Boltzmann equation in r2SCAN run on chalcopyrite AgGaS2 [I-42d] finished: ratio of coherence conductivity κc to total lattice thermal conductivity κL at 300 K (BTE with the r2SCAN functional) = 11.63 %, ratio of maximum to minimum directional lattice thermal conductivity at 300 K from the Boltzmann transport equation with the r2SCAN functional = 1.16, κ_lat along the lowest-conductivity axis (T = 300 K, BTE, r²SCAN) = 0.94 W/m-K, average phonon linewidth-to-frequency ratio at 300 K from the Boltzmann transport equation with r2SCAN = 3.57 %, directionally averaged lattice contribution to the thermal conductivity at 300 K (DFT, r2SCAN) = 1.04 W/m-K; vs measured: thermal conductivity 1.4 W/(m K) (chalcopyrite)
Boltzmann equation in r2SCAN run on V5S8 [C2/m] finished: ratio of coherence conductivity κc to total lattice thermal conductivity κL at 300 K (BTE with the r2SCAN functional) = 3.07 %, average phonon linewidth-to-frequency ratio at 300 K from the Boltzmann transport equation with r2SCAN = 1.16 %
Boltzmann equation in r2SCAN run on dmitryivanovite (CaAl2O4) finished: ratio of coherence conductivity κc to total lattice thermal conductivity κL at 300 K (BTE with the r2SCAN functional) = 31.19 %, average phonon linewidth-to-frequency ratio at 300 K from the Boltzmann transport equation with r2SCAN = 2.11 %
Boltzmann equation in r2SCAN+rVV10 run on MgIn2GeN4 [I-42m] finished: ratio of coherence conductivity κc to total lattice thermal conductivity κL at 300 K (BTE with the r2SCAN functional) = 0.15 %, ratio of maximum to minimum directional lattice thermal conductivity at 300 K from the Boltzmann transport equation with the r2SCAN functional = 1.10, κ_lat along the lowest-conductivity axis (T = 300 K, BTE, r²SCAN) = 60.10 W/m-K, mean fractional phonon linewidth ⟨Γ/ω⟩ at T = 300 K from vdW-corrected r²SCAN = 0.4 %, BTE-calculated mean phonon thermal conductivity κph at 300 K using the r²SCAN functional = 63.93 W/m-K
Boltzmann equation in r2SCAN run on NaP [P212121] finished: ratio of coherence conductivity κc to total lattice thermal conductivity κL at 300 K (BTE with the r2SCAN functional) = 26.85 %, ratio of maximum to minimum directional lattice thermal conductivity at 300 K from the Boltzmann transport equation with the r2SCAN functional = 1.55, κ_lat along the lowest-conductivity axis (T = 300 K, BTE, r²SCAN) = 0.89 W/m-K, average phonon linewidth-to-frequency ratio at 300 K from the Boltzmann transport equation with r2SCAN = 4.63 %, BTE-calculated mean phonon thermal conductivity κph at 300 K using the r²SCAN functional = 1.06 W/m-K
Boltzmann equation in r2SCAN run on LaCrO3 [Pnma] finished: ratio of coherence conductivity κc to total lattice thermal conductivity κL at 300 K (BTE with the r2SCAN functional) = 7.26 %, average phonon linewidth-to-frequency ratio at 300 K from the Boltzmann transport equation with r2SCAN = 1.96 %
Boltzmann equation in r2SCAN+rVV10 run on LaSbS3 [P21/c] finished: ratio of coherence conductivity κc to total lattice thermal conductivity κL at 300 K (BTE with the r2SCAN functional) = 17.00 %, ratio of maximum to minimum directional lattice thermal conductivity at 300 K from the Boltzmann transport equation with the r2SCAN functional = 1.80, lattice thermal conductivity along the least conductive direction at 300 K (dispersion-corrected r2SCAN) = 0.63 W/m-K, mean fractional phonon linewidth ⟨Γ/ω⟩ at T = 300 K from vdW-corrected r²SCAN = 2.9 %, BTE-calculated mean phonon thermal conductivity κph at 300 K using the r²SCAN functional = 0.89 W/m-K
Boltzmann equation in r2SCAN+rVV10 run on Ag2HgSnTe3S [Cm] finished: ratio of coherence conductivity κc to total lattice thermal conductivity κL at 300 K (BTE with the r2SCAN functional) = 23.94 %, ratio of maximum to minimum directional lattice thermal conductivity at 300 K from the Boltzmann transport equation with the r2SCAN functional = 1.14, κ_lat along the lowest-conductivity axis (T = 300 K, BTE, r²SCAN) = 0.36 W/m-K, average phonon linewidth-to-frequency ratio at 300 K from the Boltzmann transport equation with r2SCAN = 7.67 %, BTE-calculated mean phonon thermal conductivity κph at 300 K using the r²SCAN functional = 0.39 W/m-K
Boltzmann equation in r2SCAN+rVV10 run on Cd3Te2S [P3m1] finished: ratio of coherence conductivity κc to total lattice thermal conductivity κL at 300 K (BTE with the r2SCAN functional) = 3.00 %, ratio of maximum to minimum directional lattice thermal conductivity at 300 K from the Boltzmann transport equation with the r2SCAN functional = 1.14, κ_lat along the lowest-conductivity axis (T = 300 K, BTE, r²SCAN) = 2.85 W/m-K, average phonon linewidth-to-frequency ratio at 300 K from the Boltzmann transport equation with r2SCAN = 2.90 %, BTE-calculated mean phonon thermal conductivity κph at 300 K using the r²SCAN functional = 3.11 W/m-K
Boltzmann equation in r2SCAN+rVV10 run on In2SnTe [I-42d] finished: ratio of coherence conductivity κc to total lattice thermal conductivity κL at 300 K (BTE with the r2SCAN functional) = 2.47 %, ratio of maximum to minimum directional lattice thermal conductivity at 300 K from the Boltzmann transport equation with the r2SCAN functional = 1.13, κ_lat along the lowest-conductivity axis (T = 300 K, BTE, r²SCAN) = 3.66 W/m-K, average phonon linewidth-to-frequency ratio at 300 K from the Boltzmann transport equation with r2SCAN = 2.02 %, average lattice thermal conductivity at 300 K (r2SCAN+rVV10) = 3.97 W/m-K
Boltzmann equation in r2SCAN run on stannite Cu2ZnSiTe4 finished: ratio of coherence conductivity κc to total lattice thermal conductivity κL at 300 K (BTE with the r2SCAN functional) = 1.37 %, ratio of maximum to minimum directional lattice thermal conductivity at 300 K from the Boltzmann transport equation with the r2SCAN functional = 1.27, κ_lat along the lowest-conductivity axis (T = 300 K, BTE, r²SCAN) = 7.32 W/m-K, average phonon linewidth-to-frequency ratio at 300 K from the Boltzmann transport equation with r2SCAN = 1.03 %, BTE-calculated mean phonon thermal conductivity κph at 300 K using the r²SCAN functional = 8.63 W/m-K
Boltzmann equation in r2SCAN+rVV10 run on ordered Mg0.8Zn0.2O [C2/m] finished: ratio of coherence conductivity κc to total lattice thermal conductivity κL at 300 K (BTE with the r2SCAN functional) = 4.23 %, ratio of maximum to minimum directional lattice thermal conductivity at 300 K from the Boltzmann transport equation with the r2SCAN functional = 1.87, lattice thermal conductivity along the least conductive direction at 300 K (dispersion-corrected r2SCAN) = 12.31 W/m-K, average phonon linewidth-to-frequency ratio at 300 K from the Boltzmann transport equation with r2SCAN = 1.32 %, BTE-calculated mean phonon thermal conductivity κph at 300 K using the r²SCAN functional = 17.54 W/m-K
Boltzmann equation in r2SCAN+rVV10 run on ordered Mg0.5Hg0.25Cd0.25S [I-42m] finished: ratio of coherence conductivity κc to total lattice thermal conductivity κL at 300 K (BTE with the r2SCAN functional) = 4.00 %, ratio of maximum to minimum directional lattice thermal conductivity at 300 K from the Boltzmann transport equation with the r2SCAN functional = 2.28, κ_lat along the lowest-conductivity axis (T = 300 K, BTE, r²SCAN) = 1.90 W/m-K, average phonon linewidth-to-frequency ratio at 300 K from the Boltzmann transport equation with r2SCAN = 2.30 %, average lattice thermal conductivity at 300 K (r2SCAN+rVV10) = 3.52 W/m-K
Boltzmann equation in r2SCAN+rVV10 run on ordered GaSb0.75As0.25 [I-42m] finished: ratio of coherence conductivity κc to total lattice thermal conductivity κL at 300 K (BTE with the r2SCAN functional) = 1.00 %, ratio of maximum to minimum directional lattice thermal conductivity at 300 K from the Boltzmann transport equation with the r2SCAN functional = 1.15, κ_lat along the lowest-conductivity axis (T = 300 K, BTE, r²SCAN) = 19.94 W/m-K, average phonon linewidth-to-frequency ratio at 300 K from the Boltzmann transport equation with r2SCAN = 0.50 %, average lattice thermal conductivity at 300 K (r2SCAN+rVV10) = 21.9 W/m-K; vs measured: GaSb0.75As0.25 (alloy, F-43m): thermal conductivity 0.058 W/(cm K) (ceramic, 300 K, total, hot pressed)
Boltzmann equation in r2SCAN run on MnMoN2 [Pbcm] finished: ratio of coherence conductivity κc to total lattice thermal conductivity κL at 300 K (BTE with the r2SCAN functional) = 1.65 %, average phonon linewidth-to-frequency ratio at 300 K from the Boltzmann transport equation with r2SCAN = 0.76 %
Boltzmann equation in r2SCAN run on Sr3Ga2Ge4O14 [C2] finished: ratio of coherence conductivity κc to total lattice thermal conductivity κL at 300 K (BTE with the r2SCAN functional) = 26.81 %, ratio of maximum to minimum directional lattice thermal conductivity at 300 K from the Boltzmann transport equation with the r2SCAN functional = 1.66, κ_lat along the lowest-conductivity axis (T = 300 K, BTE, r²SCAN) = 1.49 W/m-K, average phonon linewidth-to-frequency ratio at 300 K from the Boltzmann transport equation with r2SCAN = 2.90 %, BTE-calculated mean phonon thermal conductivity κph at 300 K using the r²SCAN functional = 1.92 W/m-K, average lattice thermal conductivity at 300 K for a grain size of 20 nm (r2SCAN) = 1.32 W/m-K
Boltzmann equation in r2SCAN run on ilmenite-type ZnSnO3 [R-3] finished: ratio of coherence conductivity κc to total lattice thermal conductivity κL at 300 K (BTE with the r2SCAN functional) = 4.73 %, ratio of maximum to minimum directional lattice thermal conductivity at 300 K from the Boltzmann transport equation with the r2SCAN functional = 1.29, κ_lat along the lowest-conductivity axis (T = 300 K, BTE, r²SCAN) = 5.88 W/m-K, average phonon linewidth-to-frequency ratio at 300 K from the Boltzmann transport equation with r2SCAN = 2.28 %, BTE-calculated mean phonon thermal conductivity κph at 300 K using the r²SCAN functional = 7.03 W/m-K
Boltzmann equation in r2SCAN run on Ca2Ti3O8 [C2/m] finished: ratio of coherence conductivity κc to total lattice thermal conductivity κL at 300 K (BTE with the r2SCAN functional) = 25.93 %, ratio of maximum to minimum directional lattice thermal conductivity at 300 K from the Boltzmann transport equation with the r2SCAN functional = 1.20, κ_lat along the lowest-conductivity axis (T = 300 K, BTE, r²SCAN) = 2.77 W/m-K, average phonon linewidth-to-frequency ratio at 300 K from the Boltzmann transport equation with r2SCAN = 7.12 %, directionally averaged lattice contribution to the thermal conductivity at 300 K (DFT, r2SCAN) = 3.06 W/m-K
Boltzmann equation in r2SCAN+rVV10 run on BiSb3Te3 [R-3m] finished: ratio of coherence conductivity κc to total lattice thermal conductivity κL at 300 K (BTE with the r2SCAN functional) = 13.55 %, average phonon linewidth-to-frequency ratio at 300 K from the Boltzmann transport equation with r2SCAN = 2.09 %
Boltzmann equation in r2SCAN run on AgMg2AlTe4 [I-42m] finished: ratio of coherence conductivity κc to total lattice thermal conductivity κL at 300 K (BTE with the r2SCAN functional) = 2.45 %, ratio of maximum to minimum directional lattice thermal conductivity at 300 K from the Boltzmann transport equation with the r2SCAN functional = 1.00, κ_lat along the lowest-conductivity axis (T = 300 K, BTE, r²SCAN) = 2.91 W/m-K, average phonon linewidth-to-frequency ratio at 300 K from the Boltzmann transport equation with r2SCAN = 1.53 %, directionally averaged lattice contribution to the thermal conductivity at 300 K (DFT, r2SCAN) = 2.91 W/m-K
Boltzmann equation in r2SCAN run on In6MoO12 [R-3] finished: ratio of coherence conductivity κc to total lattice thermal conductivity κL at 300 K (BTE with the r2SCAN functional) = 34.13 %, ratio of maximum to minimum directional lattice thermal conductivity at 300 K from the Boltzmann transport equation with the r2SCAN functional = 1.20, κ_lat along the lowest-conductivity axis (T = 300 K, BTE, r²SCAN) = 2.07 W/m-K, average phonon linewidth-to-frequency ratio at 300 K from the Boltzmann transport equation with r2SCAN = 5.93 %, BTE-calculated mean phonon thermal conductivity κph at 300 K using the r²SCAN functional = 2.21 W/m-K
Boltzmann equation in r2SCAN run on Zn5OS4 [I-4m2] finished: ratio of coherence conductivity κc to total lattice thermal conductivity κL at 300 K (BTE with the r2SCAN functional) = 1.40 %, lattice thermal conductivity anisotropy κ_max/κ_min at 300 K (r2SCAN) = 1.27, r2SCAN phonon thermal conductivity κph in the direction of poorest heat conduction at 300 K = 13.72 W/m-K, mode-averaged phonon linewidth normalized by frequency at 300 K with the r2SCAN meta-GGA = 2.1 %, BTE-calculated mean phonon thermal conductivity κph at 300 K using the r²SCAN functional = 16.15 W/m-K
Boltzmann equation in r2SCAN run on kesterite Cu2ZnGeS4 [I-4] finished: ratio of coherence conductivity κc to total lattice thermal conductivity κL at 300 K (BTE with the r2SCAN functional) = 1.72 %, ratio of maximum to minimum directional lattice thermal conductivity at 300 K from the Boltzmann transport equation with the r2SCAN functional = 1.02, κ_lat along the lowest-conductivity axis (T = 300 K, BTE, r²SCAN) = 8.15 W/m-K, average phonon linewidth-to-frequency ratio at 300 K from the Boltzmann transport equation with r2SCAN = 2.90 %, BTE-calculated mean phonon thermal conductivity κph at 300 K using the r²SCAN functional = 8.24 W/m-K
Boltzmann equation in r2SCAN+rVV10 run on BiSbTeSe2 [R3m] finished: ratio of coherence conductivity κc to total lattice thermal conductivity κL at 300 K (BTE with the r2SCAN functional) = 9.24 %, ratio of maximum to minimum directional lattice thermal conductivity at 300 K from the Boltzmann transport equation with the r2SCAN functional = 2.96, κ_lat along the lowest-conductivity axis (T = 300 K, BTE, r²SCAN) = 0.73 W/m-K, average phonon linewidth-to-frequency ratio at 300 K from the Boltzmann transport equation with r2SCAN = 3.59 %, BTE-calculated mean phonon thermal conductivity κph at 300 K using the r²SCAN functional = 1.68 W/m-K